DFT results

r2SCAN+rVV10 predicts that the lead palladium fluoride PbPdF6 (space group R-3, No. 148) has an E_form of -1.94 eV per atom.

In the lab, CdS (α, wurtzite, P63mc) shows a formation enthalpy of -34.5 kcal/mol, or -0.748 eV/atom (298 K). HSEsol gives rock-salt CdS (space group Fm-3m, No. 225) an E_form of -0.66 eV per atom.

DFT (r2SCAN) predicts that Pd2SbSe3 (space group P21) has an E_form of -0.34 eV per atom.

DFT (r2SCAN) predicts that T′-La2CuO4 (space group I4/mmm) has an E_form of -2.87 eV per atom.